Simulation summary

Crystal; Symmetry; Case; Method; Remark; Surface energy [J/m2]
(101)-oriented W5RuPt4 surface; P4/mmm, No. 123; 10.8 Å film; r²SCAN+SOC; doubtful: it includes the strain energy of another functional's geometry; 3.05
(010)-oriented CaNb2O6 surface; C2/m, No. 12; 3.8 Å film; MACE-MPA-0 (machine-learned potential); -; 0.71
SrMg2Rh2; P4/mbm; (100) surface, 3.9 Å film; HISS; doubtful: it includes the strain energy of another functional's geometry; 1.12
(100)-oriented ordered BaS0.2Se0.8 surface; Immm, No. 71; 4.6 Å film; r2SCAN; -; 0.51
(100)-oriented PbTi2O5 surface; Pmmn, No. 59; 7.4 Å film; HSE06; -; 0.61
(11-20)-oriented Li3YAs2 surface; P-3m1, No. 164; 12.6 Å film; r²SCAN+SOC; -; 0.94
(100)-oriented CaLa5Au6 surface; Immm, No. 71; 7.9 Å film; r2SCAN; -; 0.79
(10-10)-oriented ScZn2 surface; P63/mmc, No. 194; 13.5 Å film; PBEsol; -; 1.42
(010)-oriented V3C surface; Pnma, No. 62; 6.5 Å film; HSE06; doubtful: it includes the strain energy of another functional's geometry; 2.98
(11-20)-oriented Ni2CuAl2 surface; R3m, No. 160; 8.0 Å film; HSE03; doubtful: it includes the strain energy of another functional's geometry; 1.59
(11-20)-oriented PtFeO2 surface; R-3m, No. 166; 4.2 Å film; HSE06; doubtful: it includes the strain energy of another functional's geometry; 1.50
Y2TeSe; P63/mmc; (11-20) surface, 4.1 Å film; HSE06; doubtful: it includes the strain energy of another functional's geometry; 0.72
(101)-oriented Pd4NiIn5 surface; P4/mmm, No. 123; 12.6 Å film; HSE06; doubtful: it includes the strain energy of another functional's geometry; 1.30
In2PSb; Amm2; (110) surface, 3.6 Å film; HSE06; doubtful: it includes the strain energy of another functional's geometry; 0.23
(110)-oriented SrMgLaIn surface; P4mm, No. 99; 13.9 Å film; PBEsol; -; 0.69
(100)-oriented CaRu2As2 surface; I4/mmm, No. 139; 4.2 Å film; PET-OMat-S (machine-learned potential); -; 1.30